{"formula": "IrPtSi2", "sg": "Pmc2_1", "xc": "DFT-PBEsol", "E_form [eV/atom]": -0.77}
{"formula": "wurtzite CdTe", "sg": "P63mc", "case": "(10-10) surface, 4.0 Å film", "xc": "r2SCAN+D4", "E_surf [J m⁻²]": 0.29}
{"formula": "cadmium oxide (CdO)", "sg": "Fm-3m", "xc": "DFT-PBEsol", "lattice constant a [Å]": 4.686, "density [g cm⁻³]": 8.287, "⟨dNN⟩ [Å]": 2.343, "shortest nearest-neighbor distance [Å]": 2.343, "experiment": "a = 4.7 Å, density = 8.15 g/cm³ (rock-salt)"}
{"formula": "PdAuSn8", "sg": "C222", "xc": "DFT-PBEsol", "E_form [eV/atom]": -0.21}
{"formula": "(010)-oriented orthorhombic lithium indium diselenide surface", "case": "12.8 Å thin film", "xc": "PBE0@PBE", "calculated band gap [eV]": 3.33, "experiment": "bulk LiInSe2 (Pna21): band gap = 2.83 eV (298 K)"}
{"formula": "ordered GaTe0.5Se0.5", "sg": "P-3m1", "case": "ultrathin sheet, 3-layer stack", "xc": "PBE+D3(BJ)", "cleavage energy Ecl [J m⁻²]": 0.32}
{"formula": "ordered Sn0.5Si0.5C", "sg": "P-4m2", "xc": "DFT-PBE", "density [g cm⁻³]": 5.382, "⟨dNN⟩ [Å]": 1.996, "mean interatomic distance between silicon and its 4 nearest neighbouring atoms [Å]": 1.940, "mean interatomic distance between tin and its 4 nearest neighbouring atoms [Å]": 2.163}
{"formula": "(010)-oriented ZrVSe4 surface", "sg": "Pc", "case": "19.0 Å thin film", "xc": "MACE-MPA-0 (machine-learned potential)", "E_surf [J m⁻²]": 0.57}
{"formula": "(11-20)-oriented MnFe3 surface", "sg": "P-6m2", "case": "4.9 Å thin film", "xc": "PW91", "remark": "doubtful: the cells may differ in a second way, such as a distortion that only some of them made, so their differences needn't come from the stated change", "D(E) averaged from about 0.2 eV below to about 0.2 eV above EF [states/eV per atom]": 1.905}
{"formula": "Pb2LaPO6", "sg": "Fm-3m", "xc": "revPBE", "directional harmonic mean hole mass ⟨1/mh*⟩⁻¹ [m_0]": 0.479}
{"formula": "aluminum chloride (AlCl3)", "sg": "Pm-3m", "xc": "DFT-r2SCAN", "remark": "doubtful", "directional harmonic mean hole mass ⟨1/mh*⟩⁻¹ [m_0]": 1.050}
{"formula": "hcp magnesium", "sg": "P6_3/mmc", "xc": "PBE+D3", "D(E) averaged from about 0.4 eV below to about 0.4 eV above EF [states/eV per atom]": 0.324}
{"formula": "Ba3Zn3AsPTeO14", "sg": "P3", "xc": "PBE+D3", "mean atomic volume [Å³ per atom]": 15.4}
{"formula": "antimony trisulfide (Sb2S3)", "sg": "R-3m", "case": "Cl_S center (3-fold site), 1 out of 21", "xc": "rev-vdW-DF2", "energy of substitution [eV]": -0.16}
{"formula": "(010)-oriented SiCO4 surface", "sg": "Cc", "case": "7.8 Å thin film", "xc": "PBE0@PBE", "CBM depth below vacuum [eV]": 1.81}
{"formula": "MgSbSe3", "case": "sheet", "xc": "DFT-PBE", "calculated band gap [eV]": 1.12}
{"formula": "ordered Cd0.75Zn0.25S0.5Se0.5", "sg": "Cm", "xc": "CHGNet 0.3.0 (machine-learned potential)", "mean atomic volume [Å³ per atom]": 26.3}
{"formula": "Co3NiSi8", "sg": "Cmmm", "case": "neutral V_Si center (next to 3 Co and 1 Ni), 24-atom supercell", "xc": "DFT-PBEsol", "average outward displacement of the defect's nearest neighbors [Å]": 0.001, "largest displacement of a host atom [Å]": 0.025}
{"formula": "SnSi5", "sg": "P3m1", "case": "Bi_Sn center, 1 out of 4", "xc": "rSCAN", "remark": "doubtful: it includes the strain energy of another functional's geometry", "energy of substitution [eV]": 1.17}
{"formula": "SnSi2Ge3", "sg": "P3m1", "case": "Sb substituting for Sn, 1 in 4", "xc": "DFT-PBE", "D(E) averaged from about 0.4 eV below to about 0.4 eV above EF [states/eV per atom]": 0.162}
{"formula": "titanium nitride (TiN)", "sg": "P-6m2", "case": "(11-20) surface plane, 8.6 Å thin film", "xc": "DFT-PBEsol", "E_surf [J m⁻²]": 2.56}
{"formula": "ordered Cd0.5Zn0.5C2N2S2", "sg": "I-4", "case": "neutral N_S center, 28-atom supercell, referenced to the pure elements", "xc": "MACE-MPA-0 (machine-learned potential)", "remark": "doubtful: it relaxed to a cell whose proportions differ from the given one's by over 8%", "E_f [eV]": 1.33}
{"formula": "ordered Mg0.5Zn0.5Cl2", "sg": "C2/m", "xc": "PBE+D3(BJ)", "B0 [GPa]": 23}
{"formula": "phenacite-type germanium nitride", "xc": "DFT (LDA)", "calculated band gap [eV]": 2.37}